Simulation summary

Q: What does PBEsol give for monoclinic Sc2InY2N5 (space group C2/m)?
A: The bulk modulus B0 is 181 GPa.